AlN(10-10), with one F on each top Al and one H on each top N, surface Al atom (bonded to 3 N, and to Cl of the adsorbate; 1.5 Å below the adsorbate-free surface's top heavy atom) beside reacted BCl3 (split into BCl2F (with F from the slab, with no bond to the surface) and Cl (on Al)), coverage 1.08 per nm² by PBEsol ΔSCF on r²SCAN+rVV10 geometries (remark: its lab check passed, but had no case like this; its calibration, in a metal, may not carry over; other products may be lower) -> core-level Al 2p3/2 binding energy (from the vacuum level of the adsorbate-free surface, calibrated to one measured line) 80.09 eV
clean α-Al₂O₃(0001) surface, surface Al atom (bonded to 3 O, and to C of the adsorbate; 0.3 Å above the adsorbate-free surface's top heavy atom) beside intact adsorbed BMe3, coverage 0.73 per nm² by PBEsol ΔSCF on r²SCAN+rVV10 geometries (remark: its lab check passed, but had no case like this; its calibration, in a metal, may not carry over) -> core-level Al 2p3/2 binding energy (from the vacuum level of the adsorbate-free surface, calibrated to one measured line) 78.89 eV
clean Al(111) surface, surface Al atom (bonded to 6 Al, and to Cl of the adsorbate; 0.3 Å above the adsorbate-free surface's top heavy atom) beside the adsorbed product of the step AlCl3 → AlCl2* + Cl*, coverage 0.91 per nm² by RPBE ΔSCF on r²SCAN+rVV10 geometries (remark: its lab check passed, but had no case like this; the product may have lower forms) -> core-level Al 2p3/2 binding energy (from the Fermi level, calibrated to one measured line) 73.03 eV, core-level Al 2p3/2 binding-energy shift (relative to the substrate's own line) 0.39 eV